Simulation summary

[r2SCAN+rVV10] CdAsO2Cl (P21/m): volume = 16.6 Å³/atom
[r2SCAN] ZrMnPd6 (Fm-3m): energy of formation = -0.60 eV/atom
[HSE06] Ba2MgGe2O7 (P-421m): calculated least direct gap = 5.66 eV
[r2SCAN+rVV10] Na2GeTeO6 (P-31c), (0001) surface: semilocal electron affinity = 1.09 eV, semilocal ionisation energy = 5.10 eV
[r2SCAN+rVV10] TiGeO4 (Cmmm): calculated band gap = 1.71 eV
[the study of adsorption in HSE06 (starting from r2SCAN's structures)] (114)-oriented SrPd2Zn2 surface (I4/mmm): adsorption energy of H by HSE06 = -0.607 eV, adsorption energy of CO by HSE06 = -1.00 eV, adsorption energy of H less that of CO by HSE06 = 0.39 eV
[r2SCAN] TbScGe (I4/mmm): density = 6.57 g/cm³, energy above competing phases = -30 meV/atom, states at Fermi level = 0.54 per eV per atom
[r2SCAN+rVV10] KAgO (I4/mmm): bulk modulus = 36 GPa
[r2SCAN] Hf5N2 (C2/c), iron at an interstitial site: binding energy of one added Fe atom = -1.98 eV, volume that one added Fe atom takes up = 12.3 Å³, change of the cell's net moment with one Fe atom added = 1.56 μB
[r2SCAN] scandium monobromide (R-3m): energy of formation = -1.32 eV/atom
[r2SCAN] ScZr30Sn18Si5 (R-3m): density = 7.25 g/cm³, energy above competing phases = 33 meV/atom, cohesive energy = 5.47 eV/atom, states at Fermi level = 0.60 per eV per atom
[r2SCAN0] Ba11Sr4LuO16 (I4/mmm): net moment = 0.00 μB/atom